film of BiPt on HfSiO4 | r2SCAN (remark: a learned potential made the glass; this method failed a lab check: effective work function on HfO₂) | effective work function 4.31 eV